DFT results

formula & space group & system & functional & remark & result \\
\hline
ScInN2 & P4/mmm & +1% uniaxial strain along [001] & GW (G0W0 from PBE) & - & calculated band gap 1.34 eV \\
Ga4Te2SeS & - & 2D sheet & PBE0@PBE & doubtful & ionization energy 5.59 eV \\
GaAlP2 & R3m & -3% uniaxial strain along [1-100] & PET-OMAD-S (machine-learned potential) & - & energy relative to the unstrained cell 6.739 meV/atom; uniaxial stress, positive in tension -3.493 GPa \\
Ni3In2S2 & R-3m & +1.5% uniaxial strain along [0001] & DFT-PBE & - & mean transverse strain -0.365 % \\